DFT results

Calculations on an Al atom (bonded to 3 Cl, and to 3 O of the surface) of intact adsorbed AlCl3 on bare α-Al2O3(0001) (coverage 0.73 per nm²) with PBEsol ΔSCF on r2SCAN+rVV10 geometries (remark: its lab check passed, but had no case like this; its calibration, in a metal, may not carry over) yield a core-level Al 2p3/2 binding energy (from the vacuum level of the adsorbate-free surface, calibrated to one measured line) of 80.37 eV.